Calculated properties

Task: estimate the HSE06 hybrid DFT result for the Al–O complex (Al_B–O_N) in h-BN (at the measured lattice, charge 0, spin 1/2, about Cs symmetry, nucleus: B with 3 N at 1.47 to 1.51 Å, with the most spin).
Answer: ¹¹B quadrupolar coupling constant C_Q 1.72 MHz, asymmetry parameter η 0.41, site spin magnetisation (Voronoi-cell integration) 0.289 electrons, atomic s spin population ρ_s (PAW sphere) 0.010 electrons and net p-electron spin within the atom's projector augmented-wave sphere 0.115 electrons